Computed values

## rock-salt cadmium sulfide (Fm-3m, no. 225), Sb_S, site fraction 1/16
PBEsol results
remark: doubtful: the moment doesn't fit the electron count, so bands are partly filled on this k-mesh
net spin moment of the cell: 0.768 μB
largest spin moment on one atom: 0.095 μB

## BiScSb2Se6, Mn_Sc in a sheet, site fraction 1/4
r²SCAN results
net spin moment of the cell: 4 μB
largest spin moment on one atom: 3.944 μB

## SiO2 (P1), B substituting for Si (site 2 of 4), 1 in 8
PBEsol results
net spin moment of the cell: 1 μB
largest spin moment on one atom: 0.195 μB

## AlY3Sc2N6 (P2/m, no. 10), v_Y^0 (site 1 of 2), periodic cell with 24 atoms
LDA results
remark: doubtful
net spin moment of the cell: 0.057 μB
largest spin moment on one atom: 0.026 μB

## GeCS4 (I-4), Sb substituting for Ge, 1 in 5
r²SCAN results
net spin moment of the cell: 0.999 μB
largest spin moment on one atom: 0.140 μB

## disilicon dinitride oxide (Cmc2_1, no. 36), Cl_O, site fraction 1/6
LDA results
net spin moment of the cell: 1 μB
largest spin moment on one atom: 0.149 μB

## Al3Ga2As3Sb2 (Cm, no. 8), v_Sb^0 (next to 4 Al), periodic cell with 30 atoms
LDA results
remark: doubtful
net spin moment of the cell: 0.413 μB
largest spin moment on one atom: 0.037 μB

## CdMg5O6 (C2/m, no. 12), v_Mg^0 (site 1 of 3), periodic cell with 24 atoms
PBEsol results
net spin moment of the cell: 2 μB
largest spin moment on one atom: 0.303 μB

## 3C-gallium phosphide, Si_Ga, doped with 25% silicon
AM05 results
remark: doubtful
net spin moment of the cell: 0.140 μB
largest spin moment on one atom: 0.035 μB

## Zn2PBr (R3m, no. 160), Si_P, +1% biaxial strain in the (0001) plane (indexed on the ordered cell), 1 in 7
PBE results
remark: doubtful: the moment doesn't fit the electron count, so bands are partly filled on this k-mesh
net spin moment of the cell: 0.555 μB
largest spin moment on one atom: 0.054 μB

## zinc-blende indium arsenide (F-43m, no. 216), v_As^0, periodic cell with 32 atoms
PBE results
remark: doubtful
net spin moment of the cell: 0.000 μB
largest spin moment on one atom: 0.000 μB

## AlInMgO4 (R3m, no. 160), Hg_Al, site fraction 1/4
PBEsol results
remark: doubtful
net spin moment of the cell: 0.124 μB
largest spin moment on one atom: 0.027 μB

## AlGaZnO4 (Imma, no. 74), In_Zn, site fraction 1/4
r²SCAN results
remark: doubtful
net spin moment of the cell: 0.208 μB
largest spin moment on one atom: 0.018 μB

## AlInAs2 (P1, no. 1), v_In^0 (site 2 of 3), periodic cell with 24 atoms
LDA results
remark: doubtful
net spin moment of the cell: 0.002 μB
largest spin moment on one atom: 0.000 μB

## Mg2SSe (R3m, no. 160), Sb_Mg (next to 3 S and 1 Se), site fraction 1/14
r²SCAN results
net spin moment of the cell: 0.998 μB
largest spin moment on one atom: 0.296 μB

## AlMg5Sr3Sb6 (C2/m, no. 12), short dopant–dopant distance
PBEsol results
remark: doubtful
net spin moment of the cell: 0.366 μB
largest spin moment on one atom: 0.014 μB
interaction energy of the pair (negative for attraction): -0.111 eV

## W2Se3Te (P3m1, no. 156), As_Se (site 3 of 3), doped with 16.7% arsenic
HSEsol results
remark: doubtful
net spin moment of the cell: 0.040 μB
largest spin moment on one atom: 0.032 μB

## In2GeSiO7 (Cm, no. 8), Al_Ge, site fraction 1/4
PBEsol results
net spin moment of the cell: 1 μB
largest spin moment on one atom: 0.326 μB

## GaSe, As substituting for Se in a sheet, 5.56% As
PBE results
net spin moment of the cell: 1 μB
largest spin moment on one atom: 0.156 μB

## Ga3AlB2P6 (Pm, no. 6), P_Ga^0 (site 3 of 3), periodic cell with 24 atoms
PBEsol+D3(BJ) results
remark: doubtful
net spin moment of the cell: 0.142 μB
largest spin moment on one atom: 0.059 μB

## Cd2BaCTe (P3m1, no. 156), Br_Te, site fraction 1/6
PBE+D3 results
remark: doubtful: the moment doesn't fit the electron count, so bands are partly filled on this k-mesh
net spin moment of the cell: 0.778 μB
largest spin moment on one atom: 0.124 μB

## copper tungsten sulfide, As_S in a sheet, doped with 6.25% arsenic
r²SCAN results
net spin moment of the cell: 1 μB
largest spin moment on one atom: 0.240 μB

## gamma-silicon nitride, C_N, doped with 3.12% carbon
LDA results
net spin moment of the cell: 1 μB
largest spin moment on one atom: 0.160 μB

## Al2Ga2PSb3 (Amm2), neutral P interstitial, 32-atom cell
PBEsol results
remark: doubtful: the moment doesn't fit the electron count, so bands are partly filled on this k-mesh
net spin moment of the cell: 0.861 μB
largest spin moment on one atom: 0.193 μB

## NbS2Cl2 (C2/m, no. 12), S_Cl^0, periodic cell with 30 atoms
optB88-vdW results
net spin moment of the cell: 1 μB
largest spin moment on one atom: 0.371 μB

## Mg2C2O3Se3 (C2), P substituting for O (3-fold site), 1 in 9
PBE results
net spin moment of the cell: 1 μB
largest spin moment on one atom: 0.253 μB

## potassium peroxide (P-62m, no. 189), N_O (site 1 of 2), site fraction 1/18
revPBE results
net spin moment of the cell: 1 μB
largest spin moment on one atom: 0.606 μB

## AlGa5P6 (P3m1, no. 156), v_P^0 (site 5 of 6), periodic cell with 36 atoms
r²SCAN results
net spin moment of the cell: 1 μB
largest spin moment on one atom: 0.062 μB

## alpha-cristobalite germanium dioxide, Al_Ge, site fraction 1/8
PBEsol results
net spin moment of the cell: 1 μB
largest spin moment on one atom: 0.163 μB

## Y2Sc3InN6 (C2/m), neutral Sc vacancy (site 1 of 2), 24-atom cell
r²SCAN results
net spin moment of the cell: 2.982 μB
largest spin moment on one atom: 0.325 μB

## AlGa3O6 (Cm, no. 8), v_Ga^0 (site 1 of 3), periodic cell with 30 atoms
PBEsol results
net spin moment of the cell: 3 μB
largest spin moment on one atom: 0.414 μB

## Ge3Si3N8 (P-6, no. 174), O_N (next to 3 Ge), site fraction 1/16
LAK results
net spin moment of the cell: 0.926 μB
largest spin moment on one atom: 0.112 μB